Task: estimate the r2SCAN result for AgNi5 (#65).
Answer: theoretical energy gap 0.0 eV

Q: What does r2SCAN+SOC give for C54 titanium digermanide (under biaxial strain of +1% in the (001) plane)?
A: The mean density of states in a window of roughly ±0.2 eV centred on E_F is 0.332 states/eV per atom, the total energy per atom referenced to zero strain is 2.223 meV per atom and the average in-plane normal stress (+ tensile, − compressive) is 2.267 GPa.

Q: What does PBEsol give for LaScCu2O2Te2 (#99)?
A: The m_e* is 0.88 m0.

Q: What does PBEsol give for Pt2CoAl3 (P4/mmm) (-1.5% uniaxial strain along [110])?
A: The frequency of the lowest Γ-point optical mode (negative values denote imaginary frequencies) is 50.20 cm^-1.